Within DFT (PBE), a sheet of PdTiMoSe6 (remark: doubtful) is found to have a vacuum work function of 5.26 eV.

Within DFT (LDA), a two-dimensional crystal of FeS (ferrous sulfide) is found to have a vacuum work function of 4.93 eV.

A two-dimensional crystal of TaWMo2Se8 was studied in DFT (LDA), where its vacuum work function equals 5.63 eV.

Within PBE+D3(BJ), a sheet of PtSeTe (+0.5% biaxial strain in its plane) (remark: doubtful) is found to have a vacuum work function of 4.96 eV.

A sheet of Re2SSe3 was studied in PBEsol+SOC (remark: doubtful), where its vacuum work function equals 4.45 eV.

Within DFT (PBEsol), a two-dimensional crystal of Au3Ga3S2Se4 (remark: doubtful) is found to have a vacuum work function of 4.90 eV.

A two-dimensional crystal of HfSeTe was studied in DFT (LDA), where its vacuum work function equals 5.03 eV.

A sheet of TiMoSe2Te2 was studied in HSE03 (remark: doubtful: this k-mesh is coarse for a metal), where its vacuum work function equals 4.78 eV.

A sheet of GeBi2Se2Te2 (+2% uniaxial strain in its plane, at right angles to a shortest lattice vector, other dimensions held) was studied in DFT (PBE) (remark: doubtful), where its vacuum work function equals 4.55 eV.

A two-dimensional crystal of TaS2 (tantalum(IV) sulfide) was studied in DFT (LDA), where its vacuum work function equals 6.25 eV.

Within DFT (PBE), a two-dimensional crystal of TaSnSe4 (biaxial in-plane strain ε = +1%) is found to have a vacuum work function of 5.37 eV.

Within DFT (PBEsol), a sheet of VSnS4 is found to have a vacuum work function of 5.94 eV.